HSE06 ΔSCF on r²SCAN+rVV10 geometries predicts that a Ti atom (bonded to 4 I, and to 2 O of the surface) of intact adsorbed TiI4 on amorphous HfO₂ with 6.7 OH groups/nm² (surface coverage 0.84 nm⁻²) (remark: not checked against measurements; one small patch, and a learned potential made the glass; less sure, as electrons probably drifted into a level that the hole pulls down; less sure for a transition metal in a compound) has a core-level Ti 2p3/2 binding-energy shift (relative to Ti bonded to 4 I in gaseous titanium tetraiodide) of -1.18 eV.
r²SCAN ΔSCF on r²SCAN+rVV10 geometries predicts that a surface Ti atom (bonded to 5 N, and to Si of the adsorbate; 0.1 Å below the adsorbate-free surface's top heavy atom) beside intact adsorbed SiI4 on clean TiN(100) surface (surface coverage 0.86 nm⁻²) (remark: its lab check passed, but had no case like this; partly dissociated, with a bond stretched by over 18%; at best metastable, as a reacted form is lower) has a XPS chemical shift of Ti 2p3/2 from the substrate component of -0.07 eV, an initial-state contribution to the substrate-referenced titanium 2p3/2 binding-energy shift of -0.15 eV and a Ti 2p3/2 core-level shift from the substrate line (final-state part only) of 0.08 eV.
RPBE ΔSCF on r²SCAN+rVV10 geometries predicts that a Ti atom (in I3Ti; bonded to 3 I, and to O and 2 Ir of the surface) of reacted TiI4 (split into I3Ti (on Ir and O) and I (on Ir)) on Ir(111), with a quarter layer of O in fcc hollows (2×2) (coverage 0.98 per nm²) (remark: not checked against measurements; other products may be lower; less sure for a transition metal in a compound) has a core-level Ti 2p3/2 binding-energy shift (relative to Ti bonded to 4 I in gaseous titanium tetraiodide, after adding the adsorbate-free surface's work function) of -2.30 eV.
RPBE ΔSCF on r²SCAN+rVV10 geometries predicts that a Ti atom (bonded to 4 O, and to Si of the surface) of intact adsorbed Ti(OiPr)4 on bare, unpassivated NiSi(010) (space group No. 62, Pnma setting, b shortest) (surface coverage 0.44 nm⁻²) (remark: not checked against measurements; the thin slab distorts; the surface is metastable, as it has a lower form; partly dissociated, with a bond stretched by over 18%; less sure for a transition metal in a compound) has a core-level Ti 2p3/2 binding-energy shift (relative to Ti bonded to 4 O in gaseous Ti(OiPr)4, after adding the adsorbate-free surface's work function) of -1.81 eV.
PBEsol ΔSCF on r²SCAN+rVV10 geometries predicts that a surface Ti atom (bonded to 5 O, and to F of the adsorbate; 0.7 Å below the adsorbate-free surface's top heavy atom; one of 2 alike) beside intact adsorbed ClF3 on bare TiO₂ anatase (101) surface (surface coverage 0.86 nm⁻²) (remark: its lab check passed, but had no case like this; at best metastable, as a reacted form is lower; less sure for a transition metal in a compound) has a XPS chemical shift of Ti 2p3/2 from the substrate component of 0.01 eV.
PBEsol ΔSCF on r²SCAN+rVV10 geometries predicts that a Ti atom (bonded to 4 I, and to 2 Si and 2 Ti of the surface) of intact adsorbed TiI4 on clean C54-TiSi₂(001) (surface coverage 0.64 nm⁻²) (remark: its lab check passed, but had no case like this; the thin slab distorts; the surface is metastable, as it has a lower form; partly dissociated, with a bond stretched by over 18%; less sure for a transition metal in a compound) has a XPS chemical shift of Ti 2p3/2 from the substrate component of 0.91 eV.
HSE06 ΔSCF on r²SCAN+rVV10 geometries predicts that a Ti atom (in C9H21O3Ti; bonded to 3 O, and to O of the surface) of the adsorbed product of the step O-SiMe3* + Ti(OiPr)4 → O-Ti(OiPr)3* + SiMe3(OiPr) (earlier: SiMe3(NMe2) binds at O-H and loses NMe2 as HNMe2) on (101) surface of α-cristobalite SiO₂ with a single-silanol density of 4.9 nm⁻² (surface coverage 0.61 nm⁻²) (remark: not checked against measurements; the product may have lower forms; less sure for a transition metal in a compound) has a core-level Ti 2p3/2 binding-energy shift (relative to Ti bonded to 4 O in gaseous Ti(OiPr)4) of 0.94 eV.
PBEsol ΔSCF on r²SCAN+rVV10 geometries predicts that a Ti atom (bonded to 4 O) of intact adsorbed Ti(OiPr)4 on bare Cu(111) (coverage 0.67 per nm²) (remark: not checked against measurements; less sure for a transition metal in a compound) has a core-level Ti 2p3/2 binding-energy shift (relative to Ti bonded to 4 O in gaseous Ti(OiPr)4, after adding the adsorbate-free surface's work function) of -0.84 eV.